r2SCAN gives Zn<sub>2</sub>CuCa<sub>2</sub>P<sub>3</sub> [P6<sub>3</sub>/mmc, #194] a F<sub>vib</sub>(50 K) of 36 meV atom⁻¹, a F<sub>vib</sub>(100 K) of 34 meV atom⁻¹, a F<sub>vib</sub>(200 K) of 18 meV atom⁻¹, a F<sub>vib</sub>(298 K) of -8 meV atom⁻¹, a F<sub>vib</sub>(600 K) of -129 meV atom⁻¹ and a F<sub>vib</sub>(1000 K) of -349 meV atom⁻¹.
r2SCAN+rVV10 predicts that C<sub>8</sub>H<sub>4</sub>O<sub>4</sub>Sn [C2, #5] has a maximum phonon frequency of 3208 cm-1, a mean phonon frequency of 930 cm-1, a Debye temperature from the mean lattice vibrational frequency of 1784 K, a maximum phonon gap of 1515 cm-1, a phonon zero-point energy E<sub>ZP</sub> of 172.9 meV atom⁻¹ and a gravimetric heat capacity at constant volume (298 K) of 0.666 kJ/(kg K).
r2SCAN + spin-orbit coupling gives conduction electrons in LaAs<sub>2</sub>P<sub>3</sub> [P2<sub>1</sub>/m, #11] (remark: The undoped crystal's own electrons and holes change the coefficient by 10 μV/K or more up to 10²⁰ per cm³ at 300 K, up to 10²⁰ at 600 K and up to 10²⁰ at 900 K, and the second set's often at heavier doping and lower temperature too. Those values, of which some even have their sign reversed, hang on the overlap, and on giving electrons and holes the same relaxation time. r2SCAN can close a real gap. HSE06 gives these bands a gap of 0.09 eV) a thermoelectric power (TEP) at 600 K with doping of 1e+18 per cubic centimetre of -2 uV/K, a thermoelectric power (TEP) at 600 K with doping of 1e+19 per cubic centimetre of -8 uV/K, a thermoelectric power (TEP) at 600 K with doping of 1e+20 per cubic centimetre of -61 uV/K and a thermoelectric power (TEP) at 600 K with doping of 1e+21 per cubic centimetre of -60 uV/K.
r2SCAN gives Sc3TlB [Pm-3m] a maximum phonon frequency of 525 cm-1, a mean phonon frequency of 214 cm-1, a Debye temperature from the mean lattice vibrational frequency of 410 K, a maximum phonon gap of 104 cm-1, a phonon zero-point energy E<sub>ZP</sub> of 39.8 meV atom⁻¹ and a gravimetric heat capacity at constant volume (298 K) of 0.317 kJ/(kg K).
r2SCAN predicts that BaLaCuS3 [Pnma] (at 300 K) has a lattice thermal conductivity κ<sub>L</sub> in the a direction of 1.8 W/m·K, a phonon thermal conductivity along b of 2.2 W/m·K and a LTC along the c-axis of 1.7 W/m·K.
r2SCAN gives K2Na4Be2O5 [P42/mnm] (remark: without LO-TO splitting) a highest Γ-point phonon frequency of 1007 cm-1.
r2SCAN + spin-orbit coupling gives holes in the valence band of Ca<sub>4</sub>O<sub>3</sub>F<sub>2</sub> [C2/m, #12] a maximum PF/τ at room temperature of 12 ×10¹⁰ W/(m K² s), a maximum PF/τ at 600 K of 25 ×10¹⁰ W/(m K² s) and a maximum PF/τ at 900 K of 30 ×10¹⁰ W/(m K² s).
r2SCAN predicts that Li<sub>2</sub>BH<sub>6</sub>N [R-3, #148] has a root-mean-square displacement of hydrogen along the c axis at 298 K of 0.249 Å and a root mean square atomic displacement (H, ⊥ c, 298 K) of 0.236 Å.